DFT results

Crystal  Functional  Average volume per atom [A^3/atom]
antiperovskite Ti₃InN  r2SCAN meta-GGA  14.6